Computed values

Within r2SCAN+rVV10, Cd2MgF6 in No. 162 is found to have an enthalpy of formation of -2.88 eV/atom.
Within GGA-PBEsol, InCdRh2 in No. 123 is found to have a θD from elastic constants of 331.0 K.
Within TM, Cd5MgS2Te4 in No. 156 is found to have an enthalpy of formation of -0.49 eV/atom.
Within r2SCAN+rVV10, Ga2Hg2S3Se in No. 8 is found to have a volumetric mass density of 6.229 g/cm^3, an average nearest-neighbor distance of 2.351 angstrom, a lattice parameter a of 16.05 angstrom, a b-axis length of 3.813 angstrom, a length of lattice vector c of 6.839 angstrom and a cell angle beta (conventional cell) of 114.3 °.